With r²SCAN, we obtain for KAmNb4O12 in Amm2, #38 an effective density of states at the valence band edge at room temperature of 3e+20 cm⁻³, a splitting between the top valence band and the next same-spin band of 0.06 eV and a ΔE to VB top of opposite spin of 1.13 eV.
Calculations on Zr4InSnN2 in P-6m2, #187 with r²SCAN yield an EFG V_zz (In) of -24.7 ×10²¹ V/m², an electric field gradient asymmetry η at the indium nucleus of 0.00, an In NQCC (absolute value) of 461 MHz, a highest In NQR frequency of 76.9 MHz, an EFG V_zz (Sn) of -27.8 ×10²¹ V/m² and an electric field gradient asymmetry η at the tin nucleus of 0.00.
With r2SCAN+rVV10, we obtain for RbNaSr2Br6 in R3 a nearest-neighbour Sr–Br distance of 2.99 angstrom, a nearest-neighbour Na–Br distance of 3.01 angstrom and a nearest-neighbour Rb–Br distance of 3.29 angstrom.
With r²SCAN, we obtain for Hf2Zr6Co3Au in C222 a magnetization M of 0.0 μ_B/atom.